Within rev-vdW-DF2//r2SCAN+rVV10, the reaction RuO4 → RuO3* + O* at a full inhibitor layer of hexafluoroacetylacetone (enol) (bound by Hhfac → C5HO2F6* + ½ H2; 2.7 per nm²), less one molecule per cell, on bare copper(111) (surface cell area 1.48 nm²) (remark: not checked against measurements; an unconfirmed saddle; the inhibitors move aside, over an unknown barrier) is found to have an ETS − E(separated reactants) of -2.01 eV, an Ea from the adsorbed state of 0.62 eV and a ΔE‡ shift of the TS level by the inhibitor (inhibited − uninhibited, best site on each) of -0.22 eV. the gas-phase dissociation Co(SiH3)(CO)2 → Co(SiH3)(CO) + CO was studied in CCSD(T)//ωB97X-D3(BJ) (remark: not checked against measurements; a ground state's spin is unsure), where its bond cleavage energy at 0 K equals 0.98 eV. Within LDA + Kubo-Greenwood on PBEsol geometries, chemical (antisite) disorder in hexagonal vanadium disilicide (VSi₂) (space group P6₂22) (long-range order parameter S = 0.76, with 1 fully ordered and 0 fully disordered, static lattice, directionally averaged) (remark: not checked against measurements; the host has few or slow carriers, so it may be off severalfold) is found to have a residual electrical resistivity of 206 μΩ-cm. Within ωB97M-V/SMD//B3LYP-D4, the first intermediate in the aqueous cleavage of the Si-Si bond of SiH2(OH)-SiH3 (a cluster model of silicon) by OH⁻ (3 further explicit waters, etchant at 1 mol/L, associative path; at this point: adduct) is found to have a Si(central)–Si(leaving) Wiberg index of 0.92, a partial charge on the central Si from IAO population analysis of 0.90 e and an IAO charge q(Si) of the leaving atom of 0.26 e. O migration at Ru(0001) (toward the bulk) (O overlayer of areal density 5.2 nm⁻² (3 atoms per cell), most weakly held atom penetrating from its optimal site no more than 2.15 Å beneath the surface to its optimal site 2.15 to 4.3 Å beneath it, remainder left adsorbed) was studied in RPBE on rescaled rev-vdW-DF2 geometries (remark: not checked against measurements), where its overall barrier height excluding zero-point energy equals 2.00 eV. Within ωB97X-D3(BJ), gaseous SiMe2(OSiMe3)2 (name: octamethyltrisiloxane) is found to have a zero-point energy of 8.402 eV. Within r2SCAN+rVV10, wurtzite AlN with Ca on 16.7% of the cation sites and Hf on 16.7% of the cation sites ((0001) film at +3% biaxial strain, one quasi-random Al32Ca8Hf8N48 cell) (remark: not checked against measurements) is found to have a low-frequency dielectric constant for E ⊥ c, clamped cell of 10.26 and a static dielectric constant along c at fixed strain of 13.46. Within harmonic transition-state theory on optB88-vdW//rev-vdW-DF2, the reaction H2* + Cl* → HCl* + H* on Al-terminated Al3Ta(110) (remark: the same calculation in rev-vdW-DF2 missed its lab check on barriers) is found to have a 200 °C forward rate constant per site at unit coverages, log10(k/s⁻¹) of -4.9, a 300 °C forward rate constant per site at unit coverages, log10(k/s⁻¹) of -2.3, a 400 °C forward rate constant per site at unit coverages, log10(k/s⁻¹) of -0.4 and a log10 of the reverse rate constant in s⁻¹ at 300 °C, per site at unit coverages of 12.6.